Simulation summary

formula, symmetry, method, result
Pb2HfZrO6, R3m, PBE, G_VRH 56.53 GPa; Young's modulus (Voigt–Reuss–Hill average) 147.2 GPa; elastic constant C11 228.6 GPa; elastic constant C12 95.36 GPa; elastic constant C13 74.58 GPa; elastic constant C33 182.0 GPa
AlInGaAs3, Cc, GFN1-xTB (tight binding), G_VRH 22.03 GPa; Young's modulus (Voigt–Reuss–Hill average) 58.14 GPa; maximum phonon frequency at Γ (simulation cell) 377.9 cm^-1; Hill-averaged Poisson ratio 0.320; empirically predicted hardness HV 3.326 GPa; polycrystalline longitudinal sound velocity 4.023 km/s
BaSr2Ca15, C2/m, MACE-MPA-0 (machine-learned potential), G_VRH 7.20 GPa; Young's modulus (Voigt–Reuss–Hill average) 18.80 GPa; maximum phonon frequency at Γ (simulation cell) 138.1 cm^-1; mixing enthalpy with respect to C2/m SrCa5 and C2/m BaCa5 -0.203 meV/atom; Hill-averaged Poisson ratio 0.305; polycrystalline longitudinal sound velocity 3.692 km/s
Cd3GeS4, R3m, MACE-MPA-0 (machine-learned potential), G_VRH 19.94 GPa; Young's modulus (Voigt–Reuss–Hill average) 53.25 GPa; elastic constant C11 85.84 GPa; elastic constant C12 43.43 GPa; elastic constant C13 37.84 GPa; elastic constant C33 76.59 GPa
Rb4MoSe3S, R3m, PET-OMat-S (machine-learned potential), G_VRH 6.50 GPa; Young's modulus (Voigt–Reuss–Hill average) 16.44 GPa; maximum phonon frequency at Γ (simulation cell) 364.6 cm^-1; mixing enthalpy with respect to P-43m Rb4MoS4 and P-43m Rb4MoSe4 0.064 meV/atom; Hill-averaged Poisson ratio 0.266; polycrystalline longitudinal sound velocity 2.418 km/s
Bi4Sb3As, R3m, PET-OMAD-S (machine-learned potential), G_VRH 21.26 GPa; Young's modulus (Voigt–Reuss–Hill average) 54.18 GPa; elastic constant C11 78.06 GPa; elastic constant C12 27.32 GPa; elastic constant C13 27.46 GPa; elastic constant C33 48.52 GPa
In4Te2SeS, Cm, PET-MAD-S 1.6+D3(BJ) (machine-learned potential), G_VRH 15.29 GPa; Young's modulus (Voigt–Reuss–Hill average) 38.77 GPa; Hill-averaged Poisson ratio 0.268
Fe2Co3Al, P4/mmm, PET-OMat-S (machine-learned potential), G_VRH 89.12 GPa; Young's modulus (Voigt–Reuss–Hill average) 227.7 GPa; elastic constant C11 236.4 GPa; elastic constant C12 134.7 GPa; elastic constant C13 138.5 GPa; elastic constant C33 238.2 GPa
Hf2GeSiO8, C2/m, MACE-MPA-0 (machine-learned potential), G_VRH 115.7 GPa; Young's modulus (Voigt–Reuss–Hill average) 293.8 GPa; maximum phonon frequency at Γ (simulation cell) 801.8 cm^-1; Hill-averaged Poisson ratio 0.270; polycrystalline longitudinal sound velocity 6.951 km/s; transverse wave speed cT in a polycrystalline solid 3.903 km/s
chalcopyrite silver indium telluride, -, PET-OMat-S (machine-learned potential), G_VRH 12.45 GPa; Young's modulus (Voigt–Reuss–Hill average) 33.46 GPa; elastic constant C11 45.59 GPa; elastic constant C12 31.39 GPa; elastic constant C13 30.72 GPa; elastic constant C33 44.45 GPa
GeSi2C2Sn, I-4m2, PET-MAD-S 1.6 (machine-learned potential), G_VRH 84.41 GPa; Young's modulus (Voigt–Reuss–Hill average) 208.3 GPa; elastic constant C11 224.5 GPa; elastic constant C12 58.49 GPa; elastic constant C13 93.99 GPa; elastic constant C33 237.6 GPa
CoNiGeSi, P21, MACE-MPA-0 (machine-learned potential), G_VRH 72.09 GPa; Young's modulus (Voigt–Reuss–Hill average) 191.3 GPa; Hill-averaged Poisson ratio 0.327; polycrystalline longitudinal sound velocity 6.026 km/s; transverse wave speed cT in a polycrystalline solid 3.056 km/s; Debye temperature from elastic constants 448.7 K
Ta2NbV3N6, P-6, PET-MAD-S 1.6 (machine-learned potential), G_VRH 192.2 GPa; Young's modulus (Voigt–Reuss–Hill average) 477.6 GPa; elastic constant C11 551.3 GPa; elastic constant C12 222.7 GPa; elastic constant C13 136.8 GPa; elastic constant C33 684.4 GPa
Yb4S3O, Pm-3m, MACE-MPA-0 (machine-learned potential), G_VRH 34.17 GPa; Young's modulus (Voigt–Reuss–Hill average) 86.97 GPa; maximum phonon frequency at Γ (simulation cell) 249.2 cm^-1; Hill-averaged Poisson ratio 0.272; polycrystalline longitudinal sound velocity 3.653 km/s; transverse wave speed cT in a polycrystalline solid 2.043 km/s
Cd3ZnTeSe3, R3m, SevenNet-0 (machine-learned potential), G_VRH 13.69 GPa; Young's modulus (Voigt–Reuss–Hill average) 37.17 GPa; maximum phonon frequency at Γ (simulation cell) 172.2 cm^-1; mixing enthalpy with respect to P-43m Cd3ZnSe4 and P-43m Cd3ZnTe4 8.006 meV/atom; Hill-averaged Poisson ratio 0.358; polycrystalline longitudinal sound velocity 3.400 km/s
In6Ga2BAl3Sb12, P1, MACE-MPA-0 (machine-learned potential), G_VRH 19.63 GPa; Young's modulus (Voigt–Reuss–Hill average) 51.52 GPa; maximum phonon frequency at Γ (simulation cell) 413.3 cm^-1; mixing enthalpy with respect to Cm In2GaAlSb4 and Cm In2BAlSb4 -1.622 meV/atom